Calculated properties

InGaZnO4 in the amorphous phase, Zn atom (bonded to 5 O; 3.25 Å from the defect) at an O vacancy (charge 0; the missing O was bonded to 2 In, 1 Ga and 1 Zn; nearest metals In at 1.9 Å, Zn at 2.0 Å, Ga at 2.0 Å, In at 2.1 Å and Zn at 3.3 Å) / DFT-r2SCAN (remark: such values missed their lab check; a learned potential made the glass) / ⁶⁷Zn NQCC (C_Q) 17.6 MHz / quadrupolar asymmetry 0.12